DFT results

At the Boltzmann equation in r²SCAN level, Tl₅SbO₅ (#36) shows a coherence fraction κ_C/(κ_P + κ_C) at 300 K from r2SCAN BTE calculations of 56.39 % and a mean phonon Γ/ω (r2SCAN, 300 K) of 6.4 %.

At the Boltzmann equation in r²SCAN level, BaCaCoN2 (C2/m) shows a coherence fraction κ_C/(κ_P + κ_C) at 300 K from r2SCAN BTE calculations of 2.77 % and a mean fractional phonon linewidth at T = 300 K from r²SCAN Boltzmann transport calculations of 2.30 %.

According to Boltzmann equation in r²SCAN, wurtzite-derived Mg₂SbN₃ (#36) has a coherence fraction κ_C/(κ_P + κ_C) at 300 K from r2SCAN BTE calculations of 0.36 %, a lattice thermal conductivity anisotropy ratio κ_max/κ_min at 300 K (BTE, r2SCAN) of 1.25, a lattice thermal conductivity along the least conductive direction at 300 K (BTE, r2SCAN) of 38.24 W m-1 K-1, a mean fractional phonon linewidth at T = 300 K from r²SCAN Boltzmann transport calculations of 0.48 % and a lattice thermal conductivity (κ_xx + κ_yy + κ_zz)/3 at 300 K (r2SCAN, BTE) of 41.69 W m-1 K-1.

At the Boltzmann equation in r²SCAN level, strontium ferrate(VI) (SrFeO₄) (#88) shows a coherence fraction κ_C/(κ_P + κ_C) at 300 K from r2SCAN BTE calculations of 17.83 % and a mean phonon Γ/ω (r2SCAN, 300 K) of 3.9 %.